Within r²SCAN ΔSCF, an O atom (of a hydroxyl; neighbours Zn at 2.01 Å (which has 4 O), Zn at 2.02 Å (5 O), In at 2.17 Å (6 O); H at 1.002 Å; 1.0 Å from the defect) at an O vacancy holding two H (charge +2; as one H on metal and a hydroxyl; the missing O was bonded to 1 In, 1 Ga and 1 Zn; nearest metals Ga at 1.8 Å, In at 2.4 Å, Zn at 2.5 Å, Zn at 3.0 Å and Ga at 3.6 Å) in amorphous InGaZnO4 (remark: a learned potential made the glass; without the cell's charged background, about 0.2 eV higher per unit of positive charge) is found to have an E$_B$(O 1s) − ⟨E$_B$(O 1s, defect-free film)⟩ of 0.99 eV.
Within r²SCAN ΔSCF, an O atom (neighbours Ga at 1.82 Å (which has 4 O), In at 2.14 Å (5 O), In at 2.19 Å (5 O)) in amorphous In-Ga oxide (In:Ga = 3:1) (defect-free, quenched sample 3) (remark: not checked against measurements; a learned potential made the glass) is found to have an E$_B$(O 1s) − ⟨E$_B$(O 1s, defect-free film)⟩ of 0.20 eV.
Within HSE06 ΔSCF on r²SCAN geometries, an O atom (of a hydroxyl; neighbours In at 2.20 Å (which has 5 O), In at 2.23 Å (6 O), In at 2.25 Å (6 O); H at 1.012 Å; 1.01 Å from the defect) at an O vacancy holding two H (charge +2; as one H on metal and a hydroxyl; the missing O was bonded to 4 In; nearest metals In at 2.1 Å, In at 2.2 Å, In at 2.3 Å, In at 2.6 Å and In at 3.6 Å) in amorphous In-Ga oxide (In:Ga = 2:1) (remark: a learned potential made the glass; without the cell's charged background, about 0.2 eV higher per unit of positive charge) is found to have an E$_B$(O 1s) − ⟨E$_B$(O 1s, defect-free film)⟩ of 1.40 eV.
An O atom (bonded to C, and to Mo of the surface) of intact adsorbed RuCpEt(CO)2 on uncovered (110) face of molybdenum (adsorption density 0.89 nm⁻²) was studied in PBEsol ΔSCF on r²SCAN+rVV10 geometries (remark: not checked against measurements), where its core-level O 1s binding-energy shift (relative to O bonded to C in gaseous RuCpEt(CO)2, after adding the adsorbate-free surface's work function) equals -3.02 eV.
An O atom (bonded to 3 Hf at 1.97 to 2.27 Å; 3.6 Å into the amorphous HfO2 from the SiO2/HfO2 interface nearest the channel's lower face) in a stack of Si$_{0.75}$Ge$_{0.25}$(001) channel strained to Si with HfO$_2$/SiO$_2$ as gate dielectric was studied in PBEsol ΔSCF on HSE06 geometries (remark: atoms' shifts narrowly missed their lab check; one small model of the interface; the alloy is an ordered stand-in; a final state kept from drawing electrons into an empty level; includes this model's interface dipole), where its O 1s core-electron binding-energy shift ΔE$_b$ against the interior average of the amorphous SiO$_2$ on the top face of the channel equals -1.28 eV, its initial-state contribution to the O 1s core-level shift relative to the mean line position inside the amorphous SiO$_2$ on the upper face of the channel equals 0.02 eV and its final-state contribution to the O 1s core-level shift relative to the mean line inside the amorphous SiO$_2$ on the upper face of the channel equals -1.30 eV.
Within r²SCAN ΔSCF, an O atom (neighbours Ga at 1.81 Å (which has 3 O), Ga at 1.89 Å (4 O), Ga at 1.97 Å (6 O); 2.83 Å from the defect) at an O vacancy (charge 0; the missing O was bonded to 3 Ga; nearest metals Ga at 1.3 Å, Ga at 1.8 Å, Ga at 1.9 Å, Ga at 3.2 Å and Ga at 3.4 Å) in a-Ga$_2$O$_3$ (remark: not checked against measurements; a learned potential made the glass; includes a lasting rearrangement of the glass) is found to have an E$_B$(O 1s) − ⟨E$_B$(O 1s, defect-free film)⟩ of -0.42 eV.
An O atom (neighbours Ga at 1.89 Å (which has 4 O), Zn at 1.97 Å (5 O), Zn at 2.06 Å (4 O), In at 2.63 Å (6 O); 2.02 Å from the defect) at an O vacancy (charge +2; the missing O was bonded to 2 In and 2 Zn; nearest metals Zn at 2.0 Å, In at 2.4 Å, In at 2.4 Å, Zn at 3.0 Å and Ga at 3.4 Å) in amorphous In-Ga-Zn oxide (In:Ga:Zn = 1:1:2) was studied in r²SCAN ΔSCF (remark: not checked against measurements; a learned potential made the glass; includes a lasting rearrangement of the glass; without the cell's charged background, about 0.2 eV higher per unit of positive charge), where its E$_B$(O 1s) − ⟨E$_B$(O 1s, defect-free film)⟩ equals 0.17 eV.
Within HSE06 ΔSCF on r²SCAN geometries, an O atom (neighbours Zn at 2.08 Å (which has 4 O), Zn at 2.14 Å (4 O), In at 2.14 Å (5 O), Zn at 2.18 Å (5 O), In at 2.21 Å (4 O); 2.56 Å from the defect) at an O vacancy holding one H (charge +1; as H on metal; the missing O was bonded to 2 In and 2 Zn; nearest metals Zn at 1.8 Å, In at 2.2 Å, In at 2.4 Å, Zn at 2.6 Å and Zn at 3.0 Å) in amorphous In-Zn oxide (In:Zn = 1:3) (remark: not checked against measurements; a learned potential made the glass; without the cell's charged background, about 0.2 eV higher per unit of positive charge) is found to have an E$_B$(O 1s) − ⟨E$_B$(O 1s, defect-free film)⟩ of 0.59 eV.